| Formula | Space group | Theory | Compression modulus [GPa] |
|---|---|---|---|
| V3Rh3Pt2 | Pmmm | r²SCAN | 221 |
| CsCl-type TlMg | - | r²SCAN | 41 |